[r2SCAN] YBiHf2O8 (P1): electronic permittivity by r2SCAN = 4.95
[r2SCAN] ZnGaTiN₃ (#9): electronic permittivity by r2SCAN = 6.60
[r2SCAN] calcium zirconium oxide (CaZrO₃) (#148): electronic permittivity by r2SCAN = 3.82
[r2SCAN] lutetium borate (LuBO₃) (#144): electronic permittivity by r2SCAN = 3.46
[r2SCAN] PbMg₂O₄ (#91): electronic permittivity by r2SCAN = 3.91